Computed values

With DFT-PBEsol, we obtain for N₃Nb₃Ta₂V in Cm a volume per atom of 12.7 Å³/atom.